Compound & Space group & System & Theory & Shortest distance from Ag to the nearest Ag [Å] & Shortest distance from Ag to the nearest Mo [Å] & Shortest distance from Mo to the nearest Mo [Å] \\
\hline
cubic molybdenum & Im-3m, no. 229 & Ag randomly substituted for Mo, 12.0 defects per 100 lattice sites & DFT-PBEsol & 2.66 & 2.70 & 2.48 \\